Compound & Symmetry & Functional & Result \\
\hline
La6Pt2AuN & P2_1/c & r2SCAN & Fermi-level DOS projected onto La 5d orbitals (per eV per La atom) 0.97; Fermi-level DOS projected onto La 4f orbitals (per eV per La atom) 0.095; Fermi-level DOS projected onto Pt 5d orbitals (per eV per Pt atom) 0.14; Fermi-level DOS projected onto Au 5d orbitals (per eV per Au atom) 0.062; Fermi-level DOS projected onto N 2p orbitals (per eV per N atom) 0.10 \\
Zr3Ta3FeGa2 & P-62m & r2SCAN & Fermi-level DOS projected onto Zr 4d orbitals (per eV per Zr atom) 0.74; Fermi-level DOS projected onto Ta 5d orbitals (per eV per Ta atom) 0.79; Fermi-level DOS projected onto Fe 3d orbitals (per eV per Fe atom) 0.63; Fermi-level DOS projected onto Ga 4s orbitals (per eV per Ga atom) 0.009; Fermi-level DOS projected onto Ga 4p orbitals (per eV per Ga atom) 0.22 \\
CaPd2Zn10 & Fmmm & r2SCAN & Fermi-level DOS projected onto Ca 3d orbitals (per eV per Ca atom) 0.60; Fermi-level DOS projected onto Pd 4d orbitals (per eV per Pd atom) 0.21; Fermi-level DOS projected onto Zn 3d orbitals (per eV per Zn atom) 0.008 \\
Ni12ZnSn3 & P4/mmm & r2SCAN & Fermi-level DOS projected onto Ni 3d orbitals (per eV per Ni atom) 0.74; Fermi-level DOS projected onto Zn 3d orbitals (per eV per Zn atom) 0.016; Fermi-level DOS projected onto Sn 5s orbitals (per eV per Sn atom) 0.075; Fermi-level DOS projected onto Sn 5p orbitals (per eV per Sn atom) 0.13 \\